We ran HSE06 on the Li_Cu defect (site 1 of 2) in kesterite Cu2ZnSnSe4 (I-4, no. 82) (1 out of 8) and found that its calculated highest occupied to lowest unoccupied eigenvalue gap is 1.018 eV.